Calculated properties

a free-standing (011) film of 8 cation layers cut from polar orthorhombic (Pca21) HfO2, polar axis c, with 1 NH3 taken up on each face per 37 Å² cell | PBEsol on r²SCAN+rVV10 geometries (remark: not checked against measurements; includes the effect of the field from its faces' net charge; the bare film is only metastable; it may have no barrier to the lower form; only metastable) | total-energy change on adsorption per NH$_3$ added to the pristine slab (negative if stabilizing): -1.287 eV
substrate-free ZrO$_2$ film with a thickness of 8 cation layers, cut parallel to the (011) plane of the polar Pca21 crystal, polar axis [001], 38 Å² surface cell with 1 × (N substituted for O on the P+ surface, H⁺ adsorbed on the P− surface) | PBEsol on r²SCAN+rVV10 geometries (remark: not checked against measurements; the bare film is only metastable) | energy of reaction of NH$_3$ with the clean slab to give surface charges and H$_2$O, per charge pair (negative if downhill): 0.413 eV